DFT results

Task: estimate the r²SCAN result for orthorhombic B₅Al₃PSb₇ (Pmm2) (-0.8% uniaxial strain along [100]).
Answer: longest distance from P to its first shell of neighbours 2.031 Å and mean transverse strain 0.164 %

Task: estimate the r2SCAN+D3(BJ) result for monoclinic Sb₂PTe₃ (Cm) (-1% uniaxial strain along [001]).
Answer: longest distance from P to its first shell of neighbours 3.148 Å and mean transverse strain 0.373 %

Task: estimate the r²SCAN result for monoclinic Ga₅AlP₂Sb₄ (C2) (-0.8% biaxial strain in the (001) plane).
Answer: longest distance from P to its first shell of neighbours 2.403 Å and strain normal to the (001) plane 0.665 %

Q: What does r²SCAN give for monoclinic WGaP (C2) (+3% biaxial strain in the (001) plane)?
A: The longest distance from P to its first shell of neighbours is 3.189 Å and the strain normal to the (001) plane is -1.774 %.

Task: estimate the HSE06 result for orthorhombic InGa₄AlP₆ (Pmm2).
Answer: longest distance from P to its first shell of neighbours 2.516 Å

Task: estimate the r²SCAN result for monoclinic CaTiP₂O₈ (C2/m) (+1.2% biaxial strain in the (100) plane).
Answer: longest distance from P to its first shell of neighbours 1.557 Å and strain normal to the (100) plane -0.757 %

Task: estimate the r²SCAN result for monoclinic Sr₆AsP₂At₃ (C2/m) (+1% uniaxial strain along [100]).
Answer: longest distance from P to its first shell of neighbours 3.065 Å and mean transverse strain -0.248 %

Q: What does HSE06 give for triclinic Ga₃AlP₂SbAs (P1) (at 4 GPa)?
A: The longest distance from P to its first shell of neighbours is 2.393 Å and the change in volume is -4.434 %.

Q: What does HSE06 give for orthorhombic In₄AlP₃Sb₂ (Imm2)?
A: The longest distance from P to its first shell of neighbours is 2.593 Å.

Task: estimate the rVV10 result for triclinic C₄H₁₂P₁₀S₈ (P1̄).
Answer: longest distance from P to its first shell of neighbours 2.228 Å

Task: estimate the r²SCAN result for In3AlP2Sb2 (Amm2).
Answer: longest distance from P to its first shell of neighbours 2.609 Å

Task: estimate the r²SCAN result for monoclinic In₂PAs (Pm) (+1% biaxial strain in the (100) plane).
Answer: longest distance from P to its first shell of neighbours 2.588 Å and strain normal to the (100) plane -0.732 %

Task: estimate the r²SCAN result for orthorhombic In₅GaP₄Sb₂ (Pmm2).
Answer: longest distance from P to its first shell of neighbours 2.582 Å

Q: What does r²SCAN give for In3PAs2 (Imm2) (+1.6% biaxial strain in the (001) plane)?
A: The longest distance from P to its first shell of neighbours is 2.592 Å and the strain normal to the (001) plane is -1.764 %.

Task: estimate the rVV10 result for C29H23OP (Cc) (at 0.5 GPa).
Answer: longest distance from P to its first shell of neighbours 1.513 Å and change in volume -3.593 %

Q: What does HSE06 give for orthorhombic lithium tetraselenophosphate (Li₃PSe₄) (Pmn2₁) (-0.8% biaxial strain in the (010) plane)?
A: The longest distance from P to its first shell of neighbours is 2.209 Å and the strain normal to the (010) plane is 0.791 %.

Task: estimate the r²SCAN result for orthorhombic Al₈N₂P₄SbAs (Amm2) (-2.25% uniaxial strain along [001]).
Answer: longest distance from P to its first shell of neighbours 2.364 Å and mean transverse strain 0.767 %

Task: estimate the r2SCAN+D3(BJ) result for triclinic scandium thiophosphate (ScPS₄) (P1̄) (-2.25% biaxial strain in the (001) plane).
Answer: longest distance from P to its first shell of neighbours 2.052 Å and strain normal to the (001) plane 1.726 %